DFT results

Al on Ni's site in NiSi in Pnma (rich limits set by the pure elements or spontaneous vacancies, ignoring other compounds) was studied in PBEsol on r2SCAN geometries (remark: not checked against measurements), where its heat of solution of bulk aluminum at the Ni-rich limit equals 2.28 eV and its heat of solution of bulk aluminum at the Si-rich limit equals 1.10 eV.
Within optB88-vdW//rev-vdW-DF2, the elementary step CH3CH2CH* → CH3CH2C* + H* on the Si-terminated (011) surface of PtSi (axes b < a < c) (remark: the same calculation in rev-vdW-DF2 missed its lab check) is found to have an activation energy (Ea) relative to the adsorbed reactant state of 1.59 eV.
Within LAK ΔSCF on r2SCAN geometries, an In atom (neighbours O at 2.07, 2.14, 2.16, 2.17 and 2.22 Å; nearest metal Zn at 2.86 Å; 2.66 Å from the defect) at interstitial H (charge +1; as a hydroxyl; nearest metals Zn at 2.4 Å, Zn at 2.6 Å, Zn at 2.6 Å, In at 2.7 Å and In at 2.8 Å) in amorphous InZnO_x (In/Zn = 1/2) (remark: not checked against measurements; a learned potential made the glass; without the cell's charged background, about 0.2 eV higher per unit of positive charge) is found to have an In 3d core-level binding energy shift relative to the In average in the defect-free film of 0.47 eV.
Within optB88-vdW//rev-vdW-DF2, the reaction Mo((CH3)3CN)2(N(CH3)2)2(NH2)* → Mo((CH3)3CN)2(N(CH3)2)2(NH)* + H* on Mo/N-terminated β-Mo2N(001) (remark: this method puts whole depositions too far uphill) is found to have a reaction energy at infinite separation of the adsorbed species of -0.05 eV.
Pt2CuAl in P4/mmm was studied in DFT (r2SCAN), where its a-axis length equals 3.965 Å and its c equals 3.499 Å.
Within rev-vdW-DF2//r2SCAN+rVV10, triethylaluminium adsorbed on bare Mo(110) surface (in-plane cell area 1.12 nm²) (remark: this method missed its lab check on desorption) is found to have an E_ads of the molecule (negative = bound) of -2.26 eV.
The extrinsic (extra-plane) stacking fault on (111) in ZnTe in F-43m, No. 216 (image separation of 57 Å) was studied in TASK on r2SCAN geometries (remark: not checked against measurements; a shift away from the gap comes only from the repetition), where its calculated bandgap narrowing equals -0.002 eV, its valence-band offset relative to the perfect crystal (positive when the edge is higher) equals 0.006 eV and its ΔEc relative to the perfect crystal (positive = higher in energy) equals 0.008 eV.
an isolated neutral O–Sb atom pair (lowest-energy state found, with respect to the isolated atoms) was studied in scalar-relativistic Hartree-Fock (remark: not checked against measurements), where its E_int at R = 1.1 Å equals 43.71 eV, its E_int at R = 1.2 Å equals 25.11 eV, its E_int at R = 1.3 Å equals 13.56 eV, its E_int at R = 1.4 Å equals 6.654 eV, its E_int at R = 1.5 Å equals 2.741 eV and its E_int at R = 1.6 Å equals 0.725 eV.
Within DFT-PBEsol, the Σ31 (7-32)[11-2] symmetric tilt grain boundary in bcc Ta (remark: the same calculation in r2SCAN missed its lab check) is found to have a γGB of 1.304 J m⁻².
Within DFT (r2SCAN), silicon-on-molybdenum-site plus molybdenum monovacancy pair in Mo3Si in Pm-3n, No. 223 (remark: not checked against measurements) is found to have an association energy (Mo vacancy and Si on Mo's site, energy released on pairing) of 0.17 eV.
Within transition-state theory on rev-vdW-DF2//r2SCAN+rVV10, the reaction SiH2Cl2 → SiH2Cl* + Cl* (dissociative adsorption) on bare Cu(111) (0.88 nm² cell) (remark: r2SCAN+rVV10 missed its lab check on barriers) is found to have a log rate (base 10, s⁻¹ per free site) with the gas at 1 Torr as the initial state, at 100 °C of 0.3, a log rate (base 10, s⁻¹ per free site) with the gas at 1 Torr as the initial state, at 200 °C of 0.5, a log rate (base 10, s⁻¹ per free site) with the gas at 1 Torr as the initial state, at 300 °C of 0.6, a log rate (base 10, s⁻¹ per free site) with the gas at 1 Torr as the initial state, at 400 °C of 0.8, a log10 of the surface reaction rate constant in s⁻¹, starting from the adsorbed state, at 100 °C of 6.7 and a log10 of the surface reaction rate constant in s⁻¹, starting from the adsorbed state, at 200 °C of 8.0.
polar orthorhombic ZrO2 containing Si on 6.25% of cation sites and uncompensated V_O on 1.56% of O sites (zero stress, single Zr30Si2O63 SQS, homogeneous polarization switching via Pbcm, O ions crossing the cation planes) was studied in DFT (LDA) (remark: the same calculation in r2SCAN+rVV10 missed its lab check; real films switch at far lower fields), where its intrinsic coercive field from max. dE/dP along the path, forward switching equals 25.7 MV/cm and its Ec,int from the path's maximum slope, backward direction equals 22.0 MV/cm.
The 12 non-hydroxyl O atoms (those within 4 Å of the defect) at interstitial H (charge +1; as a hydroxyl; nearest metals Zn at 2.4 Å, Ga at 2.4 Å, In at 2.4 Å, Ga at 2.8 Å and In at 2.8 Å) in a-In–Ga–Zn–O with cation ratio In:Ga:Zn = 1:2:1 was studied in DFT (r2SCAN) (remark: not checked against measurements; a learned potential made the glass; without the cell's charged background, about 0.2 eV higher per unit of positive charge), where its mean O 1s ΔBE (initial state, same atoms, defective minus defect-free) equals 0.15 eV.
The etch step *Hf + *OH + HF(g) + HF(g) → *Hf-F + HF(g) + H2O(g) (HF turning OH into H2O, with a second HF as the proton's relay) on hydroxylated monoclinic HfO2(-111), with 2.3 terminal OH, 2.3 bridging OH and 2.3 H2O per nm² (1.31 nm² cell) was studied in ωB97M-V//r2SCAN+rVV10 (remark: not checked against measurements; a barrierless path may exist; a higher saddle may lie on the way; a lower path may exist; the product is barely a minimum; the saddle covers only a later part of the step; the saddle covers only part of the step), where its reverse activation barrier relative to the adsorbed products equals 0.02 eV.
Within ωB97M-V/SMD//B3LYP-D4, the fourth transition state in the aqueous cleavage of the Si-N bond of Si(NH2)2-NH in the ring Si(NH2)2NH(SiH2NH)2 (a cluster model of silicon nitride) by HF with H3O⁺ (3 further explicit waters, etchant at 1 mol/L, its parts already together, associative path; at this point: 2 H transfers) is found to have a Wiberg bond order between the central Si and the leaving N of 0.58, an IAO net charge q(Si) of the central atom of 1.75 e and an IAO charge on the leaving N of -1.11 e.
Rh self-diffusion in bulk fcc Rh was studied in DFT-PBEsol (remark: the same calculation in r2SCAN missed its lab check), where its Q = E_f + Em (E_f = 0 if no defect must form) equals 4.07 eV.
the vapor-phase oxidative addition (OA) step IrH(CO)3 + H2 → IrH3(CO)3 was studied in PBE0-D3(BJ)//ωB97X-D3(BJ) (remark: the same calculation in ωB97M-V missed its lab check on transition metals' reaction enthalpies), where its ΔH of reaction at 298 K equals -85.4 kJ/mol.
the Ga2S3 analogue of monolayer α-In2Se3 (biaxial strain of -2%, optimized from a polar starting geometry, lower metal four-coordinate and upper metal six-coordinate) was studied in r2SCAN+rVV10 (remark: not checked against measurements), where its VB maximum at 0.27 of the Γ-to-M segment (upper vacuum level set to zero) equals -7.010 eV and its conduction band minimum at M relative to the top vacuum level equals -4.918 eV.
Within rev-vdW-DF2, an adlayer of CHC on Sc/Si-terminated ScSi(010) (axes c < a < b) (1.16 nm² cell) is found to have a surface work function at 4.3 adsorbates/nm² of 3.88 eV, a Δq_Bader per adsorbate (mean, negative for electron gain) at 4.3 nm⁻² of -0.96 e, a surface work function at 5.2 adsorbates/nm² of 4.01 eV, a Δq_Bader per adsorbate (mean, negative for electron gain) at 5.2 nm⁻² of -0.92 e, a surface work function at 6.0 adsorbates/nm² of 4.07 eV and a Δq_Bader per adsorbate (mean, negative for electron gain) at 6.0 nm⁻² of -0.88 e.
cyclo[CH(SiI)CHCHCHCH] adsorbed on Si-terminated IrSi(011) (axes b < a < c) was studied in r2SCAN+rVV10//rev-vdW-DF2 (remark: the same calculation in rev-vdW-DF2 missed its lab check), where its formation energy with HI(g), SiH4(g), CH4(g) and H2(g) as reference species equals 2.74 eV.
the CH3CH/Ir(211) adsorption system was studied in rev-vdW-DF2, where its nearest surface Ir distance from adsorbate C equals 2.07 Å, its d_C–H of the adsorbed species equals 1.10 Å and its C–C bond length in the adsorbate equals 1.51 Å.
Within RPBE//rev-vdW-DF2, the reaction Sc(CH3)Cp2* → ScCp2* + CH3* on Al/Sc-terminated Al3Sc(111) (remark: the barrier may be far too high, as the path may not begin at the reactant's lowest pose; the saddle is mainly another motion than the bond's breaking) is found to have an activation energy (Ea) relative to the adsorbed reactant state of 0.55 eV.
Within scalar-relativistic r2SCAN, an isolated neutral Na–Hf atom pair (lowest-energy spin-unrestricted solution found) is found to have an excess of α over β electrons at an interatomic distance of 1.2 Å of 3, an excess of α over β electrons at an interatomic distance of 1.3 Å of 3, an excess of α over β electrons at an interatomic distance of 1.4 Å of 3, an excess of α over β electrons at an interatomic distance of 1.5 Å of 3, an excess of α over β electrons at an interatomic distance of 1.6 Å of 3 and an excess of α over β electrons at an interatomic distance of 1.8 Å of 3.
Ge–S oxidation by H2O2(aq) in GeS2 modeled as the GeH2(OH)-SGeH3 cluster (3 more waters included explicitly, 1 mol dm⁻³ etchant, oxidation proceeds stepwise) was studied in B3LYP-D4/C-PCM (remark: this method missed its lab check; leaves out a competing branch in which the oxidant splits; B3LYP-D4 and ωB97M-V disagree, so the saddle may be misplaced), where its Gibbs free energy increase at 25 °C between the two points that define the ωB97M-V barrier equals 112.1 kJ/mol.
Within HSE06-D3(BJ)//r2SCAN+rVV10, the reaction N-[C3H7Cl2Si]* + MoCl5 → N-MoCl4* + [C3H7Cl2Si]Cl at a full inhibitor layer of trichloro(propyl)silane (bound by Si(nPr)Cl3 + H* → SiC3H7Cl2* + HCl; 2.6 per nm²) on amorphous Si3N4 surface with 4.3 NH2 nm⁻² and 4.3 NH nm⁻² (in-plane cell area 1.16 nm²) (remark: not checked against measurements; from a constrained structure, not a true saddle; its edge-sharing tetrahedra may be unusually reactive; its electronic state is in doubt; one patch of a glass that a learned potential made; the slab has a lower form) is found to have an activation energy from the adsorbed state of 3.55 eV.
Within DFT-PBEsol, anatase TiO2 with 2 La for Ti and 2 interstitial H in 8 formula units (lowest arrangement found, stress-free, space group P-1, the ideal anatase cell's axes a ≤ b, single domain at 0 K and fixed strain) (remark: the same calculation in r2SCAN+rVV10 missed its lab check; the anatase cell is partly reconstructed) is found to have an effective k value along b over ±1 MV/cm of 26.8, an induced dipole moment per unit volume along b in a 1 MV/cm field of 2.28 μC cm⁻² and a volumetric capacitive energy density at 1 MV cm⁻¹ along b of 1.14 J/cm³.
The reaction O-H* + Si2Cl6 → O-SiCl3* + SiHCl3 on OH-terminated amorphous SiO2 (4.1 OH nm⁻²) (in-plane cell area 1.45 nm²) was studied in rev-vdW-DF2//r2SCAN+rVV10 (remark: not checked against measurements; one patch of a glass that a learned potential made; the slab has a lower form), where its energy of the adsorbed products relative to the separated reactants equals -1.81 eV, its overall energy change of reaction from isolated reactants to isolated products equals -1.25 eV, its net reaction energy with reactants and products at infinite separation and the surface annealed equals -1.37 eV and its gaseous product desorption energy equals 0.57 eV.
Within TASK, Zn_Al near the a-Al2O3/a-InGaZn4O7 interface (a-Al2O3 side, 5.2 Å from interface 1, site with 4 O nearest neighbors) (remark: one site in one model; the same calculation in HSE06 missed its lab check) is found to have a U_eff (q = 0) of 0.09 eV.
Within LAK on r2SCAN geometries, an O atom (bonded to 2 In and 1 Ga; 3.27 Å from the defect) at an O vacancy (charge +2; the missing O was bonded to 3 In and 1 Zn; nearest metals Zn at 1.9 Å, In at 1.9 Å, In at 2.6 Å, In at 2.9 Å and In at 3.0 Å) in a-In–Ga–Zn–O with cation ratio In:Ga:Zn = 3:1:2 (remark: such values missed their lab check; a learned potential made the glass) is found to have a ¹⁷O quadrupole coupling constant (C_Q) of 3.38 MHz.
Within hybrid DFT (HSE06), a Si monovacancy in the vicinity of the Si0.75Ge0.25(110)/SiO2 interface with Si0.75Ge0.25 biaxially strained to the Si lattice parameter (4.5 Å deep in Si0.75Ge0.25 from interface 2, site coordinated by 1 Ge and 3 Si) (remark: one site in one model; this method missed its lab check) is found to have an isotropic hyperfine coupling constant A_iso of the 29Si nucleus with the most spin density, charge state -1 of -389.1 MHz.
A Zn atom (bonded to 4 O; 3.44 Å from the defect) at interstitial H (charge -1; as a hydroxyl; nearest metals Ga at 2.2 Å, Zn at 2.4 Å, Ga at 2.4 Å, In at 2.9 Å and Ga at 3.0 Å) in InGaZnO4 with an amorphous structure was studied in DFT (r2SCAN) (remark: such values missed their lab check; a learned potential made the glass; metals trap two of the electrons, and in HSE06 such forms are almost never as stable as charge +1; includes a lasting rearrangement of the glass), where its QCC C_Q for Zn-67 equals -18.9 MHz and its asymmetry parameter η of the electric field gradient tensor equals 0.82.
Within HSE06 ΔSCF on r2SCAN geometries, an Y atom occupying a Ga lattice site in β-Ga2O3 (charge 0, on the Ga site with 6 O at 1.94 to 2.07 Å, atom: O with 2 Ga at 1.82 Å and 1 Y at 2.14 Å, 2.1 Å from the defect) (remark: such values missed their lab check) is found to have a ΔEB(O 1s) relative to the same site in the perfect lattice of -0.31 eV and an O 1s core-level binding energy shift relative to the average over O sites in the perfect crystal of -0.18 eV.